Calculated properties

Q: What does DFT-r2SCAN give for Au4 Ca1 Mg2 Y1 in P4/mmm, #123?
A: The calculated band gap is 0.00 eV.

Task: estimate the DFT-r2SCAN result for Ag2 Al1 Sr1 in R-3m, #166.
Answer: states at the Fermi level per eV per atom of its element (Sr 4d) 0.49, states at the Fermi level per eV per atom of its element (Ag 4d) 0.070 and states at the Fermi level per eV per atom of its element (Al 3p) 0.92

Q: What does DFT-r2SCAN give for Ag1 Al1 F5 in Immm, #71?
A: The calculated least direct gap is 0.88 eV.

Task: estimate the DFT-r2SCAN result for Li8 Pb3 in R-3m, #166.
Answer: plasma frequency 3.97 eV, rms Fermi velocity 7.71 ×10⁵ m/s, resistivity times mean free path 25.0 ×10⁻¹⁶ Ω m², lowest plasma frequency 2.70 eV, highest plasma frequency 4.47 eV and resistivity times mean free path along best axis 20.0 ×10⁻¹⁶ Ω m²